DFT results

Compound; Space group; Theory; Remark; ω_max(Γ) [1/cm]
intermetallic Lu₂Pt₂In; No. 127; SevenNet-0 (machine-learned potential); without LO-TO splitting; 125